Simulation summary

MACE-MPA-0 (machine-learned potential) run on Cd2Hg3S2Se3 [Cm], under biaxial strain of -3.6% in the (100) plane, other dimensions fixed finished: energy relative to the unstrained cell = 24.37 meV/atom, mean in-plane stress, positive in tension = -4.026 GPa